Computed values

We ran PBE+D3(BJ) on IrSe$_2$ (P$\bar{3}$m1) (+1.2% biaxial strain in the (0001) plane) and found that its total density of states (TDOS) at E$_F$ is 0.643 states/eV per atom, its ⟨v$_F$⟩ is 4.210 10⁵ m/s, its E$_{strained}$ − E$_{unstrained}$ is 3.497 meV/atom and its average in-plane stress (σ$_{xx}$ + σ$_{yy}$)/2 (tensile > 0) is 2.439 GPa.

We ran PET-OMAD-S (machine-learned potential) on Ti$_2$ZrMoSi$_4$ (Pm) (-3% uniaxial strain along [001]) and found that its E$_{strained}$ − E$_{unstrained}$ is 7.160 meV/atom and its uniaxial tensile stress (negative in compression) is -5.229 GPa.

Experimentally, Si (Fd-3m) has a bulk modulus of 98.8 GPa (isothermal). When 2H-Si is calculated with GFN1-xTB (tight binding), the B$_0$ is 83 GPa.

We ran PET-OMAD-S (machine-learned potential) on BeZn$_3$S$_4$ (P3m1) (remark: without LO-TO splitting) and found that its highest-frequency Γ mode without LO–TO splitting is 583 cm^-1.

When Ag$_2$ZnPbS$_4$ (I$\bar{4}$2m) is calculated with PBE+D3(BJ) (remark: doubtful), the density of states within about 0.2 eV of the Fermi energy is 0.217 states/eV per atom.

When Sn$_2$GePb (Pmm2) is calculated with PBEsol, the density is 6.506 g/cm^3, the ⟨d$_{NN}$⟩ is 2.736 Å, the cell parameter a is 4.504 Å, the unit-cell edge length b is 4.546 Å, the lattice parameter c is 6.447 Å and the mean Pb-site bond distance (CN = 4) is 2.806 Å.

When a sheet of FeSe (-2% uniaxial strain along a shortest lattice vector) is calculated with PBE (remark: doubtful), the work function Φ is 4.35 eV.

We ran SevenNet-l3i5+D3(BJ) (machine-learned potential) on InY$_2$AlN$_4$ (P$\bar{4}$m2) (+1% uniaxial strain along [100]) and found that its average volume per atom is 14.9 Å3/atom.

We ran LDA on Ge$_2$SbBiTe$_5$ (P3m1) and found that its average volume per atom is 28.6 Å3/atom.

We ran PET-OMat-S (machine-learned potential) on Co3Cu2 (P3m1) (+2% biaxial strain in the (0001) plane) and found that its average volume per atom is 11.5 Å3/atom.

We ran WC on TiMoN$_2$ (P$\bar{6}$) and found that its density of states within about 0.4 eV of the Fermi energy is 0.182 states/eV per atom.

We ran rSCAN on a sheet of PbZrBr6 (+3% biaxial strain in its plane) and found that its valence band maximum below the vacuum level is 7.47 eV.